FrI3Ni (P63/mmc, No. 194) by r²SCAN+U+rVV10 → electron eff. mass (ab plane) 3.6 m_0, effective mass of electrons along the crystallographic c axis 9.6 m_0
Br7NpTl3 (Cm, No. 8) by r²SCAN+rVV10 → electron effective mass me* at 2° to [101] 8.7 m_0, electron effective mass me* along the b direction 28 m_0
Ga2InS6Y (C2/c, No. 15) by r²SCAN → electron effective mass me* at 4° to [10−1] 0.27 m_0, effective mass of electrons at an angle of 22° to the normal of the ab plane 0.34 m_0, electron effective mass me* along the b direction 0.38 m_0
Ge2O8PaSm (I-4m2, No. 119) by r²SCAN → effective mass of electrons along the crystallographic c axis 15 m_0